Computed values

Pb₂CdS₂Se [P3̄m1, no. 164] by GW (G₀W₀@PBE) -> calculated energy gap 1.0 eV
AgCuAl₂ [P6̄m2, no. 187] by LDA -> frequency of the lowest Γ-point optical mode (negative values denote imaginary frequencies) 74.40 1/cm